Computed values

* InGaZnO<sub>4</sub> with an amorphous structure, In atom (neighbours O at 2.12, 2.16, 2.17, 2.25, 2.38 and 2.39 Å; nearest metal Zn at 3.20 Å; 4.92 Å from the defect) at an O vacancy (charge +1; the missing O was bonded to 1 Ga and 3 Zn; nearest metals Zn at 1.8 Å, Zn at 1.9 Å, Zn at 2.6 Å, Ga at 3.0 Å and In at 3.4 Å): r2SCAN (remark: a learned potential made the glass; this form is never the stable one in HSE06) integrated s spin density within the atom's PAW sphere 0.002 electrons, α minus β p-electron population in the atom's PAW sphere 0.000 electrons, d-orbital spin population in the atom's PAW sphere 0.000 electrons
* a-In–Ga–Zn–O with cation ratio In:Ga:Zn = 1:3:2, O atom (neighbours Ga at 1.83 Å (which has 3 O), Zn at 1.95 Å (4 O), In at 2.16 Å (5 O); 3.12 Å from the defect) at an O vacancy (charge +1; the missing O was bonded to 2 Ga and 1 Zn; nearest metals Ga at 1.9 Å, Zn at 2.0 Å, Ga at 2.2 Å, Ga at 3.7 Å and Zn at 3.9 Å): r2SCAN (remark: a learned potential made the glass; this form is never the stable one in HSE06) integrated s spin density within the atom's PAW sphere 0.004 electrons, α minus β p-electron population in the atom's PAW sphere 0.059 electrons
* a-In–Ga–Zn–O with cation ratio In:Ga:Zn = 2:1:1, In atom (neighbours O at 2.04, 2.14, 2.15, 2.33 and 2.38 Å; nearest metal Ga at 3.22 Å; 4.68 Å from the defect) at interstitial H (charge 0; as H on metal; nearest metals In at 1.9 Å, Ga at 2.5 Å, In at 3.0 Å, Zn at 3.2 Å and In at 3.3 Å): LAK on r2SCAN geometries (remark: a learned potential made the glass; the structure isn't a minimum in HSE06; this form is never the stable one in HSE06) integrated s spin density within the atom's PAW sphere -0.002 electrons, α minus β p-electron population in the atom's PAW sphere -0.001 electrons, d-orbital spin population in the atom's PAW sphere 0.001 electrons
* amorphous In-Ga-Zn oxide (In:Ga:Zn = 1:4:1), Ga atom (neighbours O at 1.81, 1.83, 1.83 and 1.86 Å; nearest metal Zn at 3.07 Å; 4.37 Å from the defect) at an O vacancy (charge +1; the missing O was bonded to 2 Ga and 1 Zn; nearest metals Zn at 1.8 Å, Ga at 1.8 Å, Ga at 2.3 Å, Zn at 3.5 Å and In at 3.6 Å): HSE06 on r2SCAN geometries (remark: a learned potential made the glass; this form is never the stable one in HSE06) integrated s spin density within the atom's PAW sphere 0.003 electrons, α minus β p-electron population in the atom's PAW sphere 0.003 electrons, d-orbital spin population in the atom's PAW sphere 0.001 electrons
* amorphous indium-zinc oxide (1:2 In:Zn), O atom (neighbours Zn at 1.93 Å (which has 3 O), Zn at 2.02 Å (4 O), In at 2.17 Å (6 O), In at 2.31 Å (6 O); 2.81 Å from the defect) at an O vacancy (charge +1; the missing O was bonded to 4 Zn; nearest metals Zn at 1.9 Å, Zn at 1.9 Å, Zn at 2.0 Å, Zn at 2.4 Å and Zn at 3.4 Å): r2SCAN (remark: a learned potential made the glass; it may ionize in a larger cell; this form is never the stable one in HSE06) integrated s spin density within the atom's PAW sphere 0.005 electrons, α minus β p-electron population in the atom's PAW sphere 0.035 electrons
* amorphous gallium-zinc oxide (5:1 Ga:Zn), Ga atom (neighbours O at 1.82, 1.83, 1.87 and 1.87 Å; nearest metal Ga at 3.05 Å; 4.28 Å from the defect) at an O vacancy holding one H (charge 0; as H on metal; the missing O was bonded to 3 Ga; nearest metals Ga at 1.7 Å, Ga at 2.2 Å, Ga at 2.3 Å, Zn at 3.2 Å and Ga at 3.5 Å): r2SCAN (remark: a learned potential made the glass; this form is never the stable one in HSE06) integrated s spin density within the atom's PAW sphere 0.004 electrons, α minus β p-electron population in the atom's PAW sphere 0.003 electrons, d-orbital spin population in the atom's PAW sphere 0.001 electrons
* a-In–Ga–Zn–O with cation ratio In:Ga:Zn = 1:1:4, O atom (neighbours Zn at 1.90 Å (which has 3 O), Zn at 2.00 Å (4 O), Zn at 2.03 Å (5 O), Zn at 2.06 Å (4 O); 2.94 Å from the defect) at an O vacancy (charge +1; the missing O was bonded to 4 Zn; nearest metals Zn at 1.8 Å, Zn at 1.9 Å, Zn at 2.0 Å, Zn at 2.3 Å and Ga at 3.5 Å): HSE06 on r2SCAN geometries (remark: a learned potential made the glass; this form is never the stable one in HSE06) integrated s spin density within the atom's PAW sphere 0.002 electrons, α minus β p-electron population in the atom's PAW sphere 0.049 electrons
* amorphous Ga-Zn oxide (Ga:Zn = 1:2), Ga atom (neighbours O at 1.79, 1.82 and 1.86 Å; nearest metal Zn at 3.16 Å; 1.85 Å from the defect) with the most spin in its sphere at an O vacancy (charge +1; the missing O was bonded to 1 Ga and 2 Zn; nearest metals Ga at 1.9 Å, Zn at 2.2 Å, Zn at 2.3 Å, Zn at 3.3 Å and Zn at 3.4 Å): LAK on r2SCAN geometries (remark: a learned potential made the glass; this form is never the stable one in HSE06) integrated s spin density within the atom's PAW sphere 0.073 electrons, α minus β p-electron population in the atom's PAW sphere 0.087 electrons, d-orbital spin population in the atom's PAW sphere 0.007 electrons
* amorphous indium-gallium oxide (1:5 In:Ga), In atom (neighbours O at 2.05, 2.06, 2.11, 2.19 and 2.27 Å; nearest metal Ga at 3.24 Å; 4.85 Å from the defect) at an O vacancy holding two H (charge +1; as H2; the missing O was bonded to 1 In and 2 Ga; nearest metals Ga at 1.9 Å, Ga at 2.2 Å, In at 2.4 Å, Ga at 3.3 Å and Ga at 3.6 Å): HSE06 on r2SCAN geometries (remark: a learned potential made the glass; this form is never the stable one in HSE06) integrated s spin density within the atom's PAW sphere 0.005 electrons, α minus β p-electron population in the atom's PAW sphere 0.002 electrons, d-orbital spin population in the atom's PAW sphere 0.000 electrons
* amorphous In-Ga-Zn oxide (In:Ga:Zn = 1:2:1), O atom (neighbours Ga at 1.86 Å (which has 4 O), Ga at 1.92 Å (4 O), Zn at 2.15 Å (4 O), In at 2.39 Å (5 O); 3.26 Å from the defect) at an O vacancy (charge +1; the missing O was bonded to 1 In, 1 Ga and 1 Zn; nearest metals Ga at 1.9 Å, Zn at 2.0 Å, In at 2.6 Å, In at 3.1 Å and Ga at 3.4 Å): r2SCAN (remark: a learned potential made the glass; this form is never the stable one in HSE06) integrated s spin density within the atom's PAW sphere 0.007 electrons, α minus β p-electron population in the atom's PAW sphere 0.043 electrons
* a-In–Ga–Zn–O with cation ratio In:Ga:Zn = 1:3:6, O atom (neighbours Ga at 1.82 Å (which has 3 O), Zn at 1.89 Å (4 O), Zn at 1.91 Å (4 O); 2.72 Å from the defect) at an O vacancy (charge +1; the missing O was bonded to 1 Ga and 3 Zn; nearest metals Ga at 1.8 Å, Zn at 1.9 Å, Zn at 2.3 Å, Zn at 2.7 Å and Zn at 3.0 Å): HSE06 on r2SCAN geometries (remark: a learned potential made the glass; this form is never the stable one in HSE06) integrated s spin density within the atom's PAW sphere 0.005 electrons, α minus β p-electron population in the atom's PAW sphere 0.063 electrons
* amorphous gallium-zinc oxide (2:1 Ga:Zn), Zn atom (neighbours O at 1.92, 1.97, 2.01 and 2.45 Å; nearest metal Zn at 2.93 Å; 3.8 Å from the defect) at an O vacancy holding one H (charge 0; as H on metal; the missing O was bonded to 2 Ga and 1 Zn; nearest metals Zn at 1.8 Å, Ga at 1.8 Å, Ga at 2.4 Å, Ga at 3.0 Å and Ga at 3.3 Å): HSE06 on r2SCAN geometries (remark: a learned potential made the glass; this form is never the stable one in HSE06) integrated s spin density within the atom's PAW sphere -0.003 electrons, α minus β p-electron population in the atom's PAW sphere -0.002 electrons, d-orbital spin population in the atom's PAW sphere 0.001 electrons
* a-In–Ga–Zn–O with cation ratio In:Ga:Zn = 2:1:2, O atom (neighbours Ga at 1.87 Å (which has 3 O), Ga at 1.97 Å (5 O), Zn at 2.06 Å (4 O), Zn at 2.35 Å (4 O); 2.5 Å from the defect) at an O vacancy (charge +1; the missing O was bonded to 2 Ga and 1 Zn; nearest metals Ga at 1.6 Å, Zn at 2.2 Å, Ga at 2.7 Å, Zn at 2.9 Å and Ga at 3.4 Å): LAK on r2SCAN geometries (remark: a learned potential made the glass; this form is never the stable one in HSE06) integrated s spin density within the atom's PAW sphere 0.005 electrons, α minus β p-electron population in the atom's PAW sphere 0.049 electrons
* a-In–Ga–Zn–O with cation ratio In:Ga:Zn = 2:3:1, O atom (neighbours Zn at 1.87 Å (which has 3 O), In at 2.15 Å (5 O), In at 2.20 Å (6 O); 2.97 Å from the defect) at an O vacancy holding one H (charge 0; as H on metal; the missing O was bonded to 2 Ga and 1 Zn; nearest metals Zn at 2.1 Å, In at 2.1 Å, In at 2.5 Å, Ga at 3.2 Å and Ga at 3.6 Å): HSE06 on r2SCAN geometries (remark: a learned potential made the glass; this form is never the stable one in HSE06) integrated s spin density within the atom's PAW sphere 0.010 electrons, α minus β p-electron population in the atom's PAW sphere 0.086 electrons
* a-In–Ga–Zn–O with cation ratio In:Ga:Zn = 1:1:2, H atom (neighbours Zn at 1.73 Å (which has 3 O), Zn at 1.96 Å (4 O); nearest O at 2.28 and 2.52 Å) at interstitial H (charge 0; as H on metal; nearest metals Zn at 1.7 Å, Zn at 2.0 Å, Ga at 2.6 Å, Ga at 3.3 Å and In at 3.3 Å): r2SCAN (remark: a learned potential made the glass; the structure isn't a minimum in HSE06; this form is never the stable one in HSE06) integrated s spin density within the atom's PAW sphere 0.195 electrons
* amorphous In-Ga oxide (In:Ga = 1:1), O atom (neighbours Ga at 1.87 Å (which has 3 O), Ga at 1.88 Å (4 O), In at 2.21 Å (6 O); 2.9 Å from the defect) at an O vacancy (charge +1; the missing O was bonded to 3 In and 1 Ga; nearest metals Ga at 1.8 Å, In at 2.3 Å, In at 2.6 Å, In at 2.7 Å and Ga at 3.6 Å): HSE06 on r2SCAN geometries (remark: a learned potential made the glass; this form is never the stable one in HSE06) integrated s spin density within the atom's PAW sphere 0.007 electrons, α minus β p-electron population in the atom's PAW sphere 0.052 electrons
* a-In–Ga–Zn–O with cation ratio In:Ga:Zn = 10:1:1, O atom (neighbours In at 2.17 Å (which has 4 O), In at 2.18 Å (6 O), In at 2.21 Å (6 O), In at 2.39 Å (6 O); 3.0 Å from the defect) at an O vacancy (charge +1; the missing O was bonded to 3 In; nearest metals In at 2.0 Å, In at 2.2 Å, In at 2.3 Å, In at 3.1 Å and In at 3.6 Å): LAK on r2SCAN geometries (remark: a learned potential made the glass; it may ionize in a larger cell; this form is never the stable one in HSE06) integrated s spin density within the atom's PAW sphere 0.005 electrons, α minus β p-electron population in the atom's PAW sphere 0.041 electrons
* a-In–Ga–Zn–O with cation ratio In:Ga:Zn = 5:1:3, In atom (neighbours O at 2.06, 2.13 and 2.17 Å; nearest metal Zn at 2.71 Å; 2.14 Å from the defect) with the most spin in its sphere at an O vacancy holding one H (charge 0; as H on metal; the missing O was bonded to 2 In, 1 Ga and 1 Zn; nearest metals Ga at 2.0 Å, In at 2.1 Å, In at 2.2 Å, Zn at 2.4 Å and In at 3.4 Å): LAK on r2SCAN geometries (remark: a learned potential made the glass; this form is never the stable one in HSE06) integrated s spin density within the atom's PAW sphere 0.176 electrons, α minus β p-electron population in the atom's PAW sphere 0.114 electrons, d-orbital spin population in the atom's PAW sphere -0.009 electrons
* a-In–Ga–Zn–O with cation ratio In:Ga:Zn = 3:2:1, O atom (neighbours Ga at 1.99 Å (which has 5 O), Zn at 2.10 Å (5 O), In at 2.16 Å (6 O), In at 2.27 Å (6 O); 6.46 Å from the defect) at interstitial H (charge 0; as H on metal; nearest metals Ga at 1.8 Å, In at 2.0 Å, Zn at 2.4 Å, In at 2.5 Å and Ga at 2.8 Å): HSE06 on r2SCAN geometries (remark: a learned potential made the glass; the structure isn't a minimum in HSE06; this form is never the stable one in HSE06) integrated s spin density within the atom's PAW sphere 0.002 electrons, α minus β p-electron population in the atom's PAW sphere 0.085 electrons
* amorphous indium-zinc oxide (2:1 In:Zn), In atom (neighbours O at 2.06, 2.11, 2.12, 2.15 and 2.20 Å; nearest metal In at 3.13 Å; 2.78 Å from the defect) at interstitial H (charge 0; as H on metal; nearest metals Zn at 1.7 Å, Zn at 2.4 Å, In at 2.8 Å, In at 3.1 Å and Zn at 3.2 Å): r2SCAN (remark: a learned potential made the glass; the structure isn't a minimum in HSE06; this form is never the stable one in HSE06) integrated s spin density within the atom's PAW sphere -0.002 electrons, α minus β p-electron population in the atom's PAW sphere -0.002 electrons, d-orbital spin population in the atom's PAW sphere 0.000 electrons
* Ga<sub>2</sub>O<sub>3</sub> with an amorphous structure, Ga atom (neighbours O at 1.83, 1.83, 1.86 and 1.88 Å; nearest metal Ga at 2.87 Å; 3.99 Å from the defect) at interstitial H (charge 0; as a hydroxyl; nearest metals Ga at 2.1 Å, Ga at 2.5 Å, Ga at 2.6 Å, Ga at 3.0 Å and Ga at 3.0 Å): HSE06 on r2SCAN geometries (remark: a learned potential made the glass; it may ionize in a larger cell; this form is never the stable one in HSE06) integrated s spin density within the atom's PAW sphere 0.004 electrons, α minus β p-electron population in the atom's PAW sphere 0.002 electrons, d-orbital spin population in the atom's PAW sphere 0.001 electrons
* amorphous In-Ga-Zn oxide (In:Ga:Zn = 4:1:1), In atom (neighbours O at 2.14, 2.15, 2.18, 2.22 and 2.48 Å; nearest metal Zn at 2.90 Å; 5.97 Å from the defect) at an O vacancy holding one H (charge 0; as H on metal; the missing O was bonded to 3 In and 1 Zn; nearest metals Zn at 1.6 Å, In at 2.1 Å, In at 2.2 Å, In at 3.6 Å and In at 3.6 Å): r2SCAN (remark: a learned potential made the glass; this form is never the stable one in HSE06) integrated s spin density within the atom's PAW sphere 0.016 electrons, α minus β p-electron population in the atom's PAW sphere 0.021 electrons, d-orbital spin population in the atom's PAW sphere 0.011 electrons
* amorphous indium-zinc oxide (1:1 In:Zn), In atom (neighbours O at 2.11, 2.16, 2.16, 2.22, 2.26 and 2.28 Å; nearest metal Zn at 2.97 Å; 5.42 Å from the defect) at an O vacancy (charge +1; the missing O was bonded to 1 In and 2 Zn; nearest metals Zn at 1.7 Å, Zn at 2.0 Å, In at 2.4 Å, In at 3.4 Å and Zn at 3.6 Å): LAK on r2SCAN geometries (remark: a learned potential made the glass; the structure isn't a minimum in HSE06; it may ionize in a larger cell; this form is never the stable one in HSE06) integrated s spin density within the atom's PAW sphere 0.002 electrons, α minus β p-electron population in the atom's PAW sphere 0.001 electrons, d-orbital spin population in the atom's PAW sphere 0.000 electrons
* amorphous gallium-zinc oxide (1:5 Ga:Zn), O atom (neighbours Ga at 1.83 Å (which has 3 O), Ga at 1.91 Å (4 O), Zn at 2.09 Å (5 O); 2.64 Å from the defect) at an O vacancy (charge +1; the missing O was bonded to 1 Ga and 2 Zn; nearest metals Ga at 1.8 Å, Zn at 1.8 Å, Zn at 1.8 Å, Zn at 3.1 Å and Zn at 3.4 Å): LAK on r2SCAN geometries (remark: a learned potential made the glass; this form is never the stable one in HSE06) integrated s spin density within the atom's PAW sphere 0.007 electrons, α minus β p-electron population in the atom's PAW sphere 0.066 electrons